First-principles data

[HSE06] AcHO2 [P21], (100) surface, 8.5 Å film: computed bandgap = 4.24 eV
[PBEsol] InLi₂SbSe₄ [I-4m2, tetragonal] (remark: doubtful: the cell and its end members may not have kept one structure): mixing energy relative to LiInSe₂ and LiSbSe₂ in the I41/amd structure = 1.109 meV per atom